DFT results

1. uncovered (110) face of tungsten, surface W atom (bonded to 10 W, and to O of the adsorbate; 0.1 Å above the adsorbate-free surface's top heavy atom; one of 2 alike) beside intact adsorbed butanal, surface coverage 0.88 nm⁻²: r2SCAN on r2SCAN+rVV10 geometries Bader charge of W (ground state) 0.20 e, Bader charge of W (with the core hole, counting its charge) -0.35 e, range of the initial-state W 4f7/2 shifts over the like atoms (highest less lowest) 0.08 eV